Calculated properties

crystal	space group	case	functional	remark	result
TaSn2	P6422	-	PBEsol	-	electronic DOS in a window of about ±0.2 eV centered on the Fermi energy 0.501 states/eV per atom
LaIr4Ge6	I-42m	(001) slab, film 13.4 angstroms in thickness	r2SCAN	-	electronic DOS in a window of about ±0.2 eV centered on the Fermi energy 0.471 states/eV per atom
Sc3MnAl3Si2	P-62m	-	HSE06	not the ground state	electronic DOS in a window of about ±0.2 eV centered on the Fermi energy 0.391 states/eV per atom; degree of spin polarisation around EF -17.66 %; largest atomic spin magnetic moment 3.422 Bohr magnetons
GePbC	P-3m1	(11-20) surface, 5.8 Å film	PBEsol	doubtful	electronic DOS in a window of about ±0.2 eV centered on the Fermi energy 0.335 states/eV per atom
MnPt2Cu6	C2/m	(100) slab, film 15.8 angstroms in thickness	r2SCAN	not the ground state	electronic DOS in a window of about ±0.2 eV centered on the Fermi energy 0.331 states/eV per atom; degree of spin polarisation around EF -12.06 %; largest atomic spin magnetic moment 3.993 Bohr magnetons
tantalum diselenide	R-3m	-	HSEsol	-	electronic DOS in a window of about ±0.2 eV centered on the Fermi energy 0.453 states/eV per atom; Fermi velocity averaged over the Fermi surface 5.957 10⁵ m/s
Ti6PtTe2	P-62m	(10-10) surface, 18.7 Å film	r2SCAN	-	electronic DOS in a window of about ±0.2 eV centered on the Fermi energy 0.962 states/eV per atom
BaPd2Ga	P63/mmc	(10-10) surface, 11.4 Å film	r²SCAN+SOC	-	electronic DOS in a window of about ±0.2 eV centered on the Fermi energy 0.641 states/eV per atom
Hf3TiBi2P2	P3m1	(11-20) slab, film 3.8 angstroms in thickness	GAM	-	electronic DOS in a window of about ±0.2 eV centered on the Fermi energy 0.647 states/eV per atom
Au2Cu3	I4/mmm	(101) slab, film 9.0 angstroms in thickness	PBEsol	-	electronic DOS in a window of about ±0.2 eV centered on the Fermi energy 0.296 states/eV per atom
SrPdAuAs2	-	(100) slab, around 9 Å in thickness, indices relative to the ordered structure's axes, outermost Au exchanged for Ag	r2SCAN	-	electronic DOS in a window of about ±0.2 eV centered on the Fermi energy 0.397 states/eV per atom
Mn3Ga	P6_3/mmc	(10-10) slab, film 13.2 angstroms in thickness	PBEsol	not the ground state; doubtful	electronic DOS in a window of about ±0.2 eV centered on the Fermi energy 1.050 states/eV per atom; degree of spin polarisation around EF -9.20 %; largest atomic spin magnetic moment 2.532 Bohr magnetons
SrNi2Si2N	I4/mmm	(100) surface, 7.6 Å film	PBEsol	-	electronic DOS in a window of about ±0.2 eV centered on the Fermi energy 0.399 states/eV per atom
Ir2Ni	I4/mmm	(001) surface, 10.8 Å film	vdW-DF-C09	-	electronic DOS in a window of about ±0.2 eV centered on the Fermi energy 1.629 states/eV per atom
VMo2	-	(010) slab, t_film ≈ 11 Å, surface ∥ parent {110}_cubic, outermost V → Nb	rMS-RPBEl	-	electronic DOS in a window of about ±0.2 eV centered on the Fermi energy 0.788 states/eV per atom
Ca3Ga4Si2	C2/m	(001) surface, 16.5 Å film	HSE06	-	electronic DOS in a window of about ±0.2 eV centered on the Fermi energy 0.192 states/eV per atom